DFT results

a-InGaZnO4 (cooling rate 270 K/ps), Ga atom (bonded to 4 O; 2.46 Å from the defect) at interstitial H (charge -1; as a hydroxyl; nearest metals Ga at 2.5 Å, In at 2.7 Å, Zn at 3.0 Å, In at 3.4 Å and In at 3.5 Å)
functional: DFT-r2SCAN
remark: not checked against measurements; a learned potential made the glass; it may ionize in a larger cell; metals trap two of the electrons, and in HSE06 such forms are almost never as stable as charge +1; without the cell's charged background, about 0.2 eV higher per unit of positive charge; with the core hole its sign may differ
initial-state gallium 1s core-electron binding energy minus its mean value in the film without defects: 0.28 eV
initial-state Ga 1s core-level binding energy shift relative to the same atom in the defect-free structure: 0.72 eV